Simulation summary

* reaction Ir(MeCp)(chd)* → Ir(cyclo[CH2CHCHCHCHCH])(MeCp)* + H* on Ir(111) precovered with 1.2 (MeCp) per nm², 1.61 nm² cell, chd: 1,3-cyclohexadiene: optB88-vdW//rev-vdW-DF2 (remark: the same calculation in rev-vdW-DF2 missed its lab check on clean surfaces' barriers; any barrier to entering the layer is left out) energy of the transition state relative to the gas-phase reactant -0.48 eV
* O₂* → 2 O* on acac-precovered Rh(111) (1.3 acac/nm²), 1.57 nm² cell, acac: acetylacetonate: r2SCAN+rVV10//rev-vdW-DF2 (remark: the same calculation in rev-vdW-DF2 missed its lab check on clean surfaces' barriers; any barrier to entering the layer is left out; the slab's lower magnetic state isn't used) energy of the transition state relative to the gas-phase reactant -1.67 eV
* the reaction MoOCl4* → MoOCl3* + Cl* on Mo(110) precovered with 5.3 Cl per nm², 1.12 nm² cell: optB88-vdW//rev-vdW-DF2 (remark: the same calculation in rev-vdW-DF2 missed its lab check on clean surfaces' barriers; the layer rearranges into a higher form than its reference, and a lower one may exist) energy of the transition state relative to the gas-phase reactant -4.12 eV
* reaction Ru(C6H6)(chd)* → Ru(chd)* + C6H6* on Ru(0001) precovered with 10.1 H per nm², 1.59 nm² cell, chd: 1,3-cyclohexadiene: optB88-vdW//rev-vdW-DF2 (remark: the same calculation in rev-vdW-DF2 missed its lab check on clean surfaces' barriers; the search may have missed a lower arrangement of the layer; the path may rise further; any barrier to entering the layer is left out; only an estimate, as no saddle converged) energy of the transition state relative to the gas-phase reactant -0.62 eV
* the reaction CH3Cl* → CH3* + Cl* on Si-terminated hexagonal MoSi2(10-11): RPBE//rev-vdW-DF2 energy of the transition state relative to the gas-phase reactant 1.30 eV
* reaction AlH3(N(CH3)3)* → AlH3* + N(CH3)3* on Al/Ni-terminated NiAl(110) precovered with 8.5 CO per nm², surface cell area 0.94 nm²: RPBE//rev-vdW-DF2 (remark: only an estimate, as no saddle converged) energy of the transition state relative to the gas-phase reactant 1.45 eV
* cyclo[CH(SiH₃)CHCHCHCH]* → cyclo[CH(SiH₂)CHCHCHCH]* + H* on Si-terminated C54-TiSi₂(111): RPBE//rev-vdW-DF2 energy of the transition state relative to the gas-phase reactant 0.52 eV
* the reaction I2* → 2 I* on Al-terminated θ-CuAl2(001): r2SCAN+rVV10//rev-vdW-DF2 (remark: the same calculation in rev-vdW-DF2 missed its lab check; the path may rise further; only an estimate, as no saddle converged; a reactant or product has no intact minimum) energy of the transition state relative to the gas-phase reactant -1.80 eV